DFT results

Crystal, Space group, Case, Theory, Workfunction [eV]
monoclinic Pt4Cu3Al (100) surface, C2/m, t_film = 9.9 Å, vdW-DF3-opt1, 5.29
tetragonal SrAu2Al2 (100) surface, I4/mmm, t_film = 4.3 Å, v2-sregTM, 3.63